Crystal, Symmetry, Case, Functional, Electron affinity [eV]
β-Ge3N4, P63/m, "(0001) surface, 7.8 Å film", GGA-PBE, 5.23